First-principles data

## PbO (I4/m)
GGA-PBEsol results
remark: doubtful: two programs disagree under PBEsol
κ_L perpendicular to c at room temperature: 0.707 W m-1 K-1
lab value: PbO (phase not stated): thermal conductivity = 2.8 W/(m K) (298 K)

## MgMoRh2 (P4/mmm)
r2SCAN meta-GGA results
remark: doubtful
average band velocity magnitude at E_F: 5.104 10⁵ m/s